At the DFT-PBEsol level, a (10-10) slab of Ti6InSb2 in #189 (6.3 Å slab) shows a surface formation energy of 1.77 J/m².

At the EAM (force field) level, the (10-10) surface of Zr2TiAl3 in P63/mmc (14.0 Å film) shows a surface formation energy of 1.17 J/m².

According to DFT-HSE06, a (010) slab of LaBrI2 in #11 (11.4 Å slab) has a surface formation energy of 0.25 J/m².

At the DFT-HSE06 level, a (100) slab of HfZrNb2Sn2 in #107 (4.0 Å slab) (remark: doubtful: it includes the strain energy of another functional's geometry) shows a surface formation energy of 2.06 J/m².

At the DFT-PBEsol level, the (100) surface of NaFeF3 in Pnma (8.5 Å film) shows a surface formation energy of 0.46 J/m².

At the DFT-HSE06 level, a (001) slab of Ti3Cu2O in #213 (5.0 Å slab) (remark: doubtful: it includes the strain energy of another functional's geometry) shows a surface formation energy of 2.10 J/m².

According to DFT-HSE06, a (11-20) slab of BaLaZn2Si2 in #164 (4.2 Å slab) (remark: doubtful: it includes the strain energy of another functional's geometry) has a surface formation energy of 0.98 J/m².

According to DFT-HSE06, a (101) slab of Sc2O in #141 (11.9 Å slab) (remark: doubtful: it includes the strain energy of another functional's geometry) has a surface formation energy of 1.69 J/m².